| Compound | Symmetry | Case | Functional | Average U value from linear response theory with r²SCAN [eV] | r2SCAN linear-response inter-site V averaged over the ligands [eV] |
|---|---|---|---|---|---|
| CrOCl | Pmmn | element: Cr | r²SCAN+U+V | 5.50 | 0.71 |